Computed values

crystal	symmetry	method	result
Cs5HBr4	I4/m	AM05	mean electron mass 0.66 electron masses
Al5P2AsBi2	I-4m2	PET-MAD-S 1.6 (machine-learned potential)	bulk modulus 61 GPa